Calculated properties

Q: What does TASK give for interstitial H near the interface of SiO2 on Si0.75Ge0.25(001) strained to Si (5.4 Å into the amorphous SiO2 from interface 1, bonded to 1 O at charge +1, bonded to 1 Si at charge -1) (remark: one site in one model; a metastable level in HSE06; the same calculation in HSE06 missed its lab check)?
A: The energy of the +1/0 transition level relative to the valence-band edge of Si0.75Ge0.25 is 0.25 eV.